Simulation summary

Calculations on the (112) Ni₉Pt surface in I4/mmm with DFT (r2SCAN) yield a surface energy γ of 1.76 J m⁻².